First-principles data

SiC (Imm2), -1.6% biaxial strain in the (100) plane / DFT (PBEsol) / energy difference ΔE with respect to the unstrained lattice 9.734 meV atom⁻¹ / average of the two in-plane principal stresses (tension taken as positive) -9.136 GPa
SiGe (No. 156), +4.5% biaxial strain in the (0001) plane / DFT (PBEsol) / energy difference ΔE with respect to the unstrained lattice 47.69 meV atom⁻¹ / average of the two in-plane principal stresses (tension taken as positive) 7.228 GPa
CsAuSe3 (No. 15), +2.4% shear strain between [001] and [010] / DFT (r2SCAN) / energy difference ΔE with respect to the unstrained lattice 0.223 meV atom⁻¹ / shear stress component 0.090 GPa
LiBiOSe (P4/nmm), -2.25% biaxial strain in the (001) plane, other dimensions held / DFT (PBEsol) / energy difference ΔE with respect to the unstrained lattice 11.22 meV atom⁻¹ / average of the two in-plane principal stresses (tension taken as positive) -4.823 GPa